Computed values

tetragonal NpAsTe (P4/nmm) (under uniaxial strain of +3% in the [001] direction) was studied in r²SCAN, where its density of states within about 0.2 eV of the Fermi level equals 1.373 states/eV per atom, its spin polarisation near the Fermi level equals 89.78 % and its largest spin moment on one atom equals 3.631 μB.
cubic MnNiZn$_6$ (Fm-3m) was studied in MS-B86bl (remark: not the ground state), where its density of states within about 0.2 eV of the Fermi level equals 0.461 states/eV per atom, its spin polarisation near the Fermi level equals -17.19 % and its largest spin moment on one atom equals 2.929 μB.
Within TASK, orthorhombic V$_2$CoGa (Ama2) is found to have a density of states within about 0.2 eV of the Fermi level of 0.845 states/eV per atom.
Within GGA-PBEsol, VNb6Au (Amm2) is found to have a density of states within about 0.2 eV of the Fermi level of 0.868 states/eV per atom.
SrPd2Si2 (P4/nmm) was studied in optB86b-vdW, where its density of states within about 0.2 eV of the Fermi level equals 0.470 states/eV per atom.
VRuCoGa (F-43m) was studied in r²SCAN, where its density of states within about 0.2 eV of the Fermi level equals 0.577 states/eV per atom, its mean Fermi velocity equals 2.461 10⁵ m/s, its spin polarisation near the Fermi level equals 92.06 % and its largest spin moment on one atom equals 1.141 μB.
Within GGA-PBEsol, MgTaAu6 (P4/mmm) is found to have a density of states within about 0.2 eV of the Fermi level of 0.631 states/eV per atom, a shear modulus (Hill average) of 25.96 GPa, a Young's modulus (Hill average) of 73.72 GPa, an elastic constant C11 of 168.8 GPa, an elastic constant C12 of 149.1 GPa and an elastic constant C13 of 143.1 GPa.
Within GGA-PBEsol, PtNi3Si2 (P-6m2) (at 4.5 GPa) is found to have a density of states within about 0.2 eV of the Fermi level of 0.541 states/eV per atom.